Calculated properties

## dissociation of adsorbed Al(CH$_3$CH(CH$_2$)CH$_3$)F$_2$ into adsorbed Al(CH$_3$CH(CH$_2$)CH$_3$)F and F on Al/Co-terminated CoAl(110)
optB88-vdW//rev-vdW-DF2 results
remark: the same calculation in rev-vdW-DF2 missed its lab check
activation barrier from the adsorbed reactant: 0.70 eV
energy of the transition state relative to the gas-phase reactant: -1.31 eV